Computed values

Crystal & Space group & Functional & Result \\
\hline
TiSiO4 & Cmmm, No. 65 & MACE-MPA-0 (machine-learned potential) & G_Hill 153.7 GPa; Hill-averaged Young's modulus 382.3 GPa; VRH Poisson's ratio 0.244; isotropic aggregate V_P 10.41 km s⁻¹; v_t (polycrystal) 6.061 km s⁻¹; elastic Debye temperature θ_D 953.4 K \\
SrMg2Sb2O8 & P-3, No. 147 & HSE & calculated smallest valence-to-conduction band gap at the same k-point 4.276 eV \\
CaAlBSnO6 & R3, No. 146 & HSE & calculated energy band gap 4.73 eV \\
Sb3TeS2 & P-3m1 & LDA & calculated smallest valence-to-conduction band gap at the same k-point 0.309 eV \\